| crystal | case | method | remark | E_TS − E_IS without zero-point energy [eV] |
|---|---|---|---|---|
| outward transport of sulfur atoms at the Al3Ti (110) facet terminated by aluminum | 1.4 S atoms/nm², from its most stable site 2.15 to 5 Å deep to that on the surface | BEEF-vdW on rescaled rev-vdW-DF2 geometries | not checked against measurements; metastable, as a structure with a displaced host atom lies over 1 eV lower; the saddle leads to a state with a displaced host atom; not the effective barrier, as the route passes a lower minimum that would trap the atom | 0.90 |